Simulation summary

isolated H adatom on clean anatase TiO2(101); HSE06+D3(BJ)//r²SCAN+rVV10 (remark: not checked against measurements; the program warned about an electronic state); adatom adsorption energy, E_ads = E(slab+atom) − E(slab) − E(atom): -2.016 eV
am-InGaZnO4 with a surface OH concentration of 6.9 per nm², surface Ga atom (bonded to 4 O, and to O of the adsorbate; 1.1 Å below the adsorbate-free surface's top heavy atom) beside the adsorbed product of the step O-MoF5* + H2O → O-MoF4(OH)* + HF (earlier: MoF6 binds at O-H and loses F as HF), adsorbed at a surface density of 0.86 × 10¹⁴ per cm²; r²SCAN ΔSCF on r²SCAN+rVV10 geometries (remark: its lab check passed, but had no case like this; one small patch, and a learned potential made the glass; the surface is metastable, as it has a lower form; its calibration, in a metal, may not carry over; the product may have lower forms); Ga 2p3/2 core ionization energy (relative to the vacuum level of the surface with no adsorbate, calibrated using one experimental peak): 1122.24 eV
amorphous indium-gallium oxide (3:1 In:Ga), O atom (bonded to 3 In and 1 Ga; 3.95 Å from the defect) at interstitial H (charge +1; as a hydroxyl; nearest metals Ga at 2.2 Å, In at 2.6 Å, In at 2.6 Å, In at 2.7 Å and In at 2.7 Å); HSE06 on r²SCAN geometries (remark: such values missed their lab check; a learned potential made the glass); electric quadrupole coupling constant C_Q of the O-17 nucleus: 2.51 MHz
amorphous In-Ga-Zn-O (In:Ga:Zn = 5:1:3), O atom (bonded to 1 In and 2 Zn; 2.78 Å from the defect) at two interstitial H from a split H2 (charge 0; as one H on metal and a hydroxyl; the metals nearest to either H are Zn at 1.7 Å, Zn at 2.0 Å, In at 2.5 Å, In at 2.6 Å and In at 2.6 Å); DFT-r2SCAN (remark: such values missed their lab check; a learned potential made the glass); electric quadrupole coupling constant C_Q of the O-17 nucleus: 3.53 MHz; asymmetry parameter of the nuclear quadrupole interaction: 0.42